Calculated properties

1. reaction Al(N(CH3)2)2(hfac)* → Al(N(CH3)2)2* + hfac* on Al/Cu-terminated η2-CuAl(001) (axes b < c < a), hfac: hexafluoroacetylacetonate: optB88-vdW//rev-vdW-DF2 (remark: the same calculation in rev-vdW-DF2 missed its lab check; the barrier may be too low, as DFT didn't follow the whole path) Ea from the adsorbed reactant 0.84 eV, Ea,app (from the gas-phase reactant) -3.27 eV